amorphous Ga-Zn oxide (Ga:Zn = 2:1), O atom (bonded to 2 Ga and 1 Zn at 1.86 to 1.98 Å), defect-free, quenched sample 7
functional: r2SCAN with semicore states
remark: such values missed their lab check; a learned potential made the glass
quadrupole coupling C_Q of ¹⁷O: 6.93 MHz

amorphous Ga-Zn oxide (Ga:Zn = 5:1), O atom (bonded to 3 Ga; 2.45 Å from the defect) at an O vacancy (charge +2; the missing O was bonded to 3 Ga; nearest metals Ga at 1.8 Å, Ga at 1.9 Å, Ga at 2.6 Å, Ga at 3.2 Å and Ga at 3.3 Å)
functional: r2SCAN
remark: such values missed their lab check; a learned potential made the glass; includes a lasting rearrangement of the glass
quadrupole coupling C_Q of ¹⁷O: 6.63 MHz
field-gradient asymmetry η: 0.44

a-In-Zn-O (cation ratio In:Zn = 1:2), O atom (bonded to 2 In and 2 Zn; 2.87 Å from the defect) at an O vacancy (charge 0; the missing O was bonded to 1 In and 3 Zn; nearest metals Zn at 1.7 Å, In at 2.4 Å, Zn at 2.4 Å, Zn at 2.7 Å and Zn at 3.0 Å)
functional: r2SCAN
remark: such values missed their lab check; a learned potential made the glass
quadrupole coupling C_Q of ¹⁷O: -1.75 MHz
field-gradient asymmetry η: 0.58

a-InGaZnO (In:Ga:Zn = 1:3:6), O atom (bonded to 1 Ga and 3 Zn; 3.25 Å from the defect) at interstitial H (charge -1; as H on metal; nearest metals Zn at 1.7 Å, Zn at 1.7 Å, Zn at 3.1 Å, Zn at 3.1 Å and Zn at 3.3 Å)
functional: r2SCAN
remark: such values missed their lab check; a learned potential made the glass; usually not the lowest form at this charge
quadrupole coupling C_Q of ¹⁷O: 3.30 MHz
field-gradient asymmetry η: 0.36

a-In-Zn-O (cation ratio In:Zn = 5:1), O atom (bonded to 3 In and 1 Zn; to 2 In and 1 Zn without the defect; 3.25 Å from the defect) at an O vacancy (charge +2; the missing O was bonded to 3 In and 1 Zn; nearest metals Zn at 1.3 Å, In at 2.3 Å, In at 2.4 Å, In at 2.9 Å and Zn at 3.2 Å)
functional: HSE06 on r2SCAN geometries
remark: such values missed their lab check; a learned potential made the glass; includes a lasting rearrangement of the glass
quadrupole coupling C_Q of ¹⁷O: -3.66 MHz

a-In-Zn-O (cation ratio In:Zn = 2:1), O atom (bonded to 2 In and 1 Zn; 3.34 Å from the defect) at an O vacancy holding one H (charge -1; as H on metal; the missing O was bonded to 4 In; nearest metals In at 1.7 Å, In at 2.4 Å, In at 2.5 Å, In at 2.5 Å and Zn at 2.8 Å)
functional: r2SCAN
remark: such values missed their lab check; a learned potential made the glass; it may ionize in a larger cell; metals trap two of the electrons, and in HSE06 such forms are almost never as stable as charge +1; includes a lasting rearrangement of the glass
quadrupole coupling C_Q of ¹⁷O: 4.43 MHz
field-gradient asymmetry η: 0.38

a-InGaZnO (In:Ga:Zn = 1:2:1), O atom (bonded to 3 Ga and 1 Zn; 3.04 Å from the defect) at interstitial H (charge +1; as a hydroxyl; nearest metals Ga at 2.4 Å, Ga at 2.4 Å, Zn at 2.6 Å, Zn at 2.7 Å and In at 2.8 Å)
functional: r2SCAN
remark: such values missed their lab check; a learned potential made the glass
quadrupole coupling C_Q of ¹⁷O: 3.54 MHz
field-gradient asymmetry η: 0.27

a-Ga-Zn-O (cation ratio Ga:Zn = 1:2), O atom (bonded to 1 Ga and 3 Zn; 3.68 Å from the defect) at interstitial H (charge -1; as a hydroxyl; nearest metals Zn at 2.3 Å, Zn at 2.4 Å, Zn at 2.6 Å, Zn at 2.7 Å and Ga at 3.0 Å)
functional: r2SCAN
remark: such values missed their lab check; a learned potential made the glass; metals trap two of the electrons, and in HSE06 such forms are almost never as stable as charge +1; includes a lasting rearrangement of the glass
quadrupole coupling C_Q of ¹⁷O: -3.15 MHz
field-gradient asymmetry η: 0.25

a-InGaZnO (In:Ga:Zn = 5:1:6), O atom (bonded to 2 In and 1 Ga; to 3 In without the defect; 3.32 Å from the defect) at interstitial H (charge +1; as a hydroxyl; nearest metals Zn at 2.4 Å, Zn at 2.4 Å, In at 2.6 Å, Ga at 2.7 Å and In at 2.9 Å)
functional: LAK on r2SCAN geometries
remark: such values missed their lab check; a learned potential made the glass
quadrupole coupling C_Q of ¹⁷O: 4.37 MHz

amorphous Ga2O3 (a-Ga2O3), O atom (bonded to 3 Ga; 3.17 Å from the defect) at interstitial H (charge +1; as a hydroxyl; nearest metals Ga at 2.4 Å, Ga at 2.4 Å, Ga at 2.8 Å, Ga at 3.0 Å and Ga at 3.3 Å)
functional: LAK on r2SCAN geometries
remark: such values missed their lab check; a learned potential made the glass
quadrupole coupling C_Q of ¹⁷O: 4.05 MHz

a-In-Ga-O (cation ratio In:Ga = 1:2), O atom (bonded to 1 In and 2 Ga; 2.38 Å from the defect) at interstitial H (charge -1; as H on metal; nearest metals Ga at 1.5 Å, Ga at 2.8 Å, Ga at 3.0 Å, Ga at 3.3 Å and In at 3.4 Å)
functional: HSE06 on r2SCAN geometries
remark: such values missed their lab check; a learned potential made the glass; usually not the lowest form at this charge
quadrupole coupling C_Q of ¹⁷O: 5.56 MHz

amorphous In-Ga-Zn oxide (In:Ga:Zn = 2:3:1), O atom (bonded to 1 In and 2 Ga at 1.84 to 2.23 Å), defect-free, quenched sample 6
functional: LAK on r2SCAN geometries
remark: such values missed their lab check; a learned potential made the glass
quadrupole coupling C_Q of ¹⁷O: 5.23 MHz